Within r2SCAN meta-GGA, orthorhombic Ba3YN3 [Cmc2_1, #36] is found to have a density of 5.56 g/cm³, an energy above competing phases of 87 meV/atom and a cohesive energy of 4.44 eV/atom.
monoclinic Sr2ZnO2(SeO4) [P2_1, #4] was studied in r2SCAN meta-GGA, where its density equals 4.53 g/cm³, its energy above competing phases equals 34 meV/atom and its cohesive energy equals 4.47 eV/atom.
Within r2SCAN meta-GGA, ScMgNi5 [P1] is found to have a density of 6.76 g/cm³, an energy above competing phases of 22 meV/atom, a cohesive energy of 4.45 eV/atom and a states at Fermi level of 0.80 per eV per atom.
monoclinic Mn2MoF7 [C2, #5] was studied in r2SCAN+U, where its density equals 4.17 g/cm³ and its energy above competing phases equals 31 meV/atom.
Within r2SCAN+rVV10, monoclinic Ta2Te5 [C2/m, #12] is found to have a density of 8.70 g/cm³, an energy above competing phases of 52 meV/atom, a cohesive energy of 4.50 eV/atom and a states at Fermi level of 0.53 per eV per atom.
Within r2SCAN meta-GGA, orthorhombic CuP3Se2S6 [P2_12_12, #18] is found to have a density of 3.01 g/cm³, an energy above competing phases of 33 meV/atom and a cohesive energy of 3.26 eV/atom.
Within r2SCAN+rVV10, monoclinic MgScSbO5 [C2/c, #15] is found to have a density of 4.90 g/cm³, an energy above competing phases of 43 meV/atom and a cohesive energy of 5.59 eV/atom.
Within r2SCAN meta-GGA, trigonal Sr2Mg12Pb7 [P-3, #147] is found to have a density of 5.71 g/cm³, an energy above competing phases of 12 meV/atom, a cohesive energy of 2.37 eV/atom and a states at Fermi level of 0.17 per eV per atom.
Within r2SCAN+rVV10, trigonal CuPdTe3 [P-3m1, #164] is found to have a density of 7.57 g/cm³, an energy above competing phases of 11 meV/atom, a cohesive energy of 3.44 eV/atom and a states at Fermi level of 0.52 per eV per atom.
Within r2SCAN+U, orthorhombic CdMn2UO6 [Ibca, #73] is found to have a density of 6.90 g/cm³ and an energy above competing phases of 34 meV/atom.
triclinic VMoS4F [P-1, #2] was studied in r2SCAN+rVV10, where its density equals 3.82 g/cm³, its energy above competing phases equals 82 meV/atom and its cohesive energy equals 4.73 eV/atom.
monoclinic Y2Mg4C3Se [P2_1/c, #14] was studied in r2SCAN meta-GGA, where its density equals 3.43 g/cm³, its energy above competing phases equals 62 meV/atom, its cohesive energy equals 4.55 eV/atom and its states at Fermi level equals 0.26 per eV per atom.
Ta5C3 [R-3m] was studied in r2SCAN meta-GGA, where its density equals 14.76 g/cm³, its energy above competing phases equals 127 meV/atom, its cohesive energy equals 8.41 eV/atom and its states at Fermi level equals 0.50 per eV per atom.
rhombohedral Nb4Si [R32, #155] (NM calculation) was studied in r2SCAN meta-GGA, where its density equals 7.85 g/cm³, its cohesive energy equals 6.43 eV/atom and its states at Fermi level equals 0.882 per eV per atom. When Nb4Si (hexagonal) is measured, the density is 8.01 g/cm³ (theoretical density).
Within r2SCAN meta-GGA, MgFeC [P4/nmm] (no spin) is found to have a density of 4.89 g/cm³, a cohesive energy of 4.28 eV/atom and a states at Fermi level of 0.463 per eV per atom.
Within r2SCAN meta-GGA, triclinic Ga2SiO3 [P1, #1] (NM calculation) is found to have a density of 4.12 g/cm³, a cohesive energy of 5.14 eV/atom and a states at Fermi level of 0.059 per eV per atom.
Within r2SCAN+U, Zn11CoMo12O48 [C2] is found to have a density of 1.77 g/cm³ and an energy above competing phases of 60 meV/atom.
rhombohedral Hg4InSbSe4 [R3m, #160] was studied in r2SCAN+rVV10, where its density equals 7.46 g/cm³, its energy above competing phases equals 81 meV/atom, its cohesive energy equals 2.14 eV/atom and its states at Fermi level equals 0.05 per eV per atom.
monoclinic Cu8Al4CrGeO14 [Cm, #8] was studied in r2SCAN+U, where its density equals 5.51 g/cm³.
Within r2SCAN meta-GGA, Na2Be2Ni7ScAl12O36 [P3] is found to have a density of 4.32 g/cm³, an energy above competing phases of 52 meV/atom and a cohesive energy of 5.60 eV/atom.
Within r2SCAN+U, hexagonal FeInHf2O6 [P6/mmm, #191] is found to have a density of 6.14 g/cm³, an energy above competing phases of 388 meV/atom and a states at Fermi level of 0.06 per eV per atom.
trigonal W2CuSn [P-3m1, #164] was studied in r2SCAN meta-GGA, where its density equals 12.81 g/cm³, its cohesive energy equals 5.70 eV/atom and its states at Fermi level equals 0.398 per eV per atom.
tetragonal TiCrMnC [P4/nmm, #129] was studied in DFT (PBEsol), where its density equals 6.46 g/cm³, its energy above competing phases equals 70 meV/atom and its states at Fermi level equals 0.56 per eV per atom.
Within r2SCAN meta-GGA, rhombohedral Y2Fe17N3 [R-3m, #166] is found to have a density of 7.08 g/cm³, an energy above competing phases of 116 meV/atom, a cohesive energy of 4.90 eV/atom and a states at Fermi level of 0.41 per eV per atom.
Within r2SCAN+rVV10, trigonal CuSe [P-3m1, #164] is found to have a density of 6.10 g/cm³, a cohesive energy of 3.61 eV/atom and a states at Fermi level of 0.51 per eV per atom. In the lab, CuSe (P63/mmc) shows a density of 5.99 g/cm³ (298 K) and a cohesive energy of 603 kJ/mol, or 3.12 eV per atom (heats of formation).
Within r2SCAN+rVV10, triclinic GaAl2MoTe6 [P1, #1] is found to have a density of 5.54 g/cm³, an energy above competing phases of 42 meV/atom, a cohesive energy of 3.55 eV/atom and a states at Fermi level of 0.06 per eV per atom.
monoclinic V2O5 [P2_1/c, #14] was studied in r2SCAN meta-GGA, where its density equals 3.22 g/cm³, its energy above competing phases equals 15 meV/atom and its cohesive energy equals 5.81 eV/atom. In the lab, V2O5 (Pmmn) shows a density of 3.357 g/cm³. In the lab, V2O5 (orthorhombic, Pmmn) shows a cohesive energy of 3802 kJ/mol (atomization energy at 0 K).
Within r2SCAN meta-GGA, trigonal InSi [P-3m1, #164] is found to have a density of 5.15 g/cm³, an energy above competing phases of 211 meV/atom, a cohesive energy of 3.32 eV/atom and a states at Fermi level of 0.26 per eV per atom.
Within r2SCAN+rVV10, BiCuVO6 [P1] is found to have a density of 6.01 g/cm³, an energy above competing phases of 54 meV/atom and a cohesive energy of 4.77 eV/atom.
Within r2SCAN+rVV10, triclinic Cu4AuPO4 [P-1, #2] is found to have a density of 7.72 g/cm³, an energy above competing phases of 46 meV/atom, a cohesive energy of 4.61 eV/atom and a states at Fermi level of 0.11 per eV per atom.
Within r2SCAN meta-GGA, tetragonal MgNb [P4/nmm, #129] is found to have a density of 4.77 g/cm³, an energy above competing phases of 20 meV/atom, a cohesive energy of 4.05 eV/atom and a states at Fermi level of 0.87 per eV per atom.
orthorhombic CuGa2O4 [Imma, #74] was studied in r2SCAN+U, where its density equals 6.17 g/cm³ and its energy above competing phases equals 26 meV/atom. In experiments on CuGa2O4 (spinel, Fd-3m), the density is 6.17 g/cm³ (X-ray density).